DFT results

WNbSe4 in P2/m (at the lattice parameters of NbWS4) was studied in rVV10 (remark: without LO-TO splitting), where its highest Γ-point phonon frequency equals 308 cm^-1. K2ClBr in P4/mmm was studied in r²SCAN (remark: without LO-TO splitting), where its highest Γ-point phonon frequency equals 148 cm^-1. Within PBEsol, AuNiTi2 in P4mm (+2.4% biaxial strain parallel to (100), zero out-of-plane strain) (remark: without LO-TO splitting) is found to have a highest Γ-point phonon frequency of 278 cm^-1. Within r²SCAN, γ-TiAl in P4/mmm (remark: without LO-TO splitting) is found to have a highest Γ-point phonon frequency of 314 cm^-1. Within PBEsol, Al2CuZnLi4 in Cmmm (remark: without LO-TO splitting) is found to have a highest Γ-point phonon frequency of 444 cm^-1. Zr2S in P63/mmc (+0.75% uniaxial strain along [0001]) was studied in GFN1-xTB (tight binding) (remark: without LO-TO splitting), where its highest Γ-point phonon frequency equals 153 cm^-1. CdSrK2Cl6 in Fm-3m was studied in r²SCAN (remark: without LO-TO splitting), where its highest Γ-point phonon frequency equals 297 cm^-1. Within PET-OMat-S+D3(BJ) (machine-learned potential), gamma-InSe in R3m (+1.12% shear strain between [1-100] and [11-20]) (remark: without LO-TO splitting) is found to have a highest Γ-point phonon frequency of 221 cm^-1. In experiments on unstrained InSe (γ (3R), R3m), the highest zone-centre phonon is 225 cm⁻¹ (single crystal, A1 nonpolar mode, Raman scattering).